crystal; system; method; Ga-O distance (bond to the leaving group) [Å]; magnitude of the imaginary frequency [cm-1]
second activated complex formed as H3PO4 splits the gallium–oxygen bond of Ga(OH)F(H2O)-OGa(OH)2(H2O) (a cluster mimicking Ga2O3) in aqueous solution; "3 further explicit waters, etchant at 1 mol/L, a path on which the metal first binds the new group; at this point: Ga-O breaks"; B3LYP-D4/C-PCM; 3.097; 60